Q: What does r2SCAN+rVV10 give for C9H19AlN2 (Pmmn)?
A: The electron mass (along a) is 3.0 m_e and the electron mass (along b) is 3.1 m_e.

Task: estimate the r²SCAN result for Mg2TcN3 (P-1, triclinic).
Answer: electron mass (at 11° from [101]) 1.6 m_e, electron mass (at 27° from [1−1−1]) 2.8 m_e and electron mass (at 21° from [11−1]) 5.0 m_e

Q: What does r²SCAN give for Rb2IrTe3O12 (C2/m, monoclinic)?
A: The electron mass (at 6° from c) is 0.72 m_e, the electron mass (at 6° from the normal to the bc plane) is 2.7 m_e and the electron mass (along b) is 3.6 m_e.

Task: estimate the r2SCAN+U result for Y4CoCr3O12 (P-1).
Answer: electron mass (at 5° from [110]) 1.8 m_e, electron mass (at 2° from [1−10]) 3.6 m_e and electron mass (along c) 38 m_e

Q: What does r2SCAN+U give for Na2FeGeF6 (P1, triclinic)?
A: The electron mass (at 21° from the normal to the bc plane) is 1.0 m_e, the electron mass (at 14° from the normal to the ac plane) is 1.2 m_e and the electron mass (at 15° from c) is 1.5 m_e.

Q: What does r²SCAN give for SrNb(PO4)2 (C2/m, monoclinic)?
A: The electron mass (along b) is 4.7 m_e, the electron mass (at 2° from the normal to the bc plane) is 5.0 m_e and the electron mass (at 2° from c) is 14 m_e.

Q: What does r2SCAN+U give for Sr3Cr(BO3)3 (R-3, rhombohedral)?
A: The electron mass (in the ab plane) is 21 m_e and the electron mass (along c) is 3.3 m_e.

Q: What does r²SCAN give for lanthanum disilicate (La2Si2O7) (P21/c, monoclinic)?
A: The electron mass (at 6° from a) is 0.59 m_e, the electron mass (at 6° from the normal to the ab plane) is 0.82 m_e and the electron mass (along b) is 0.85 m_e.

Task: estimate the r2SCAN+rVV10 result for Cs3Sm3ZrS8 (R-3m, rhombohedral).
Answer: electron mass (in the ab plane) 0.53 m_e and electron mass (along c) 1.0 m_e

Q: What does r²SCAN give for CsVP2S7 (C2, monoclinic)?
A: The electron mass (at 4° from a) is 4.1 m_e and the electron mass (along b) is 21 m_e.

Task: estimate the r2SCAN+U result for Bi2Ga2Cr2O9 (Pbam).
Answer: electron mass (along a) 0.58 m_e, electron mass (along c) 0.59 m_e and electron mass (along b) 1.0 m_e

Task: estimate the r²SCAN result for CaPbO3 (Pnma).
Answer: electron mass (along a) 0.45 m_e, electron mass (along b) 0.47 m_e and electron mass (along c) 0.57 m_e

Task: estimate the r2SCAN+U result for KNiH9C2O10 (P-1, triclinic).
Answer: electron mass (at 2° from [1−10]) 7.4 m_e, electron mass (at 7° from [11−1]) 22 m_e and electron mass (at 2° from [101]) 40 m_e

Q: What does r2SCAN+rVV10 give for Na3LaU2Se6 (C2/m)?
A: The electron mass (along b) is 0.26 m_e, the electron mass (along a) is 0.26 m_e and the electron mass (normal to the ab plane) is 0.63 m_e.

Q: What does r²SCAN give for CdBeSe2 (Pmc21, orthorhombic)?
A: The electron mass (along c) is 0.17 m_e, the electron mass (along b) is 0.19 m_e and the electron mass (along a) is 0.20 m_e.

Task: estimate the r²SCAN result for BiAlCrO6 (P42nm, tetragonal).
Answer: electron mass (in the ab plane) 3.5 m_e

Q: What does r2SCAN+U give for Sr2CrRuO6 (C2/m, monoclinic)?
A: The electron mass (along b) is 1.6 m_e, the electron mass (at 11° from c) is 1.7 m_e and the electron mass (at 11° from the normal to the bc plane) is 2.1 m_e.

Q: What does r2SCAN+U give for LiW6CCl18 (P1, triclinic)?
A: The electron mass (at 8° from [101]) is 15 m_e, the electron mass (at 12° from [110]) is 26 m_e and the electron mass (at 17° from [1−10]) is 42 m_e.

Q: What does r2SCAN+rVV10 give for RbCaInCl4 (I4mm, tetragonal)?
A: The electron mass (in the ab plane) is 0.64 m_e.

Task: estimate the r²SCAN result for LiSrInO3 (P21/m).
Answer: electron mass (along b) 0.34 m_e, electron mass (at 2° from the normal to the bc plane) 0.36 m_e and electron mass (at 2° from c) 0.46 m_e

Q: What does r²SCAN give for SrPdO3 (P63mc, hexagonal)?
A: The electron mass (in the ab plane) is 3.7 m_e and the electron mass (along c) is 1.4 m_e.

Task: estimate the r2SCAN+rVV10 result for Ba3Ta2S8 (P2/m).
Answer: electron mass (along b) 0.40 m_e, electron mass (at 7° from [101]) 0.50 m_e and electron mass (at 10° from [10−1]) 0.83 m_e

Task: estimate the r2SCAN+rVV10 result for C8H8K2O8Zn (C2/c, monoclinic).
Answer: electron mass (at 11° from a) 2.0 m_e and electron mass (at 11° from the normal to the ab plane) 7.9 m_e

Q: What does r2SCAN+rVV10 give for C14H12O5S (P-1, triclinic)?
A: The electron mass (along a) is 7.4 m_e.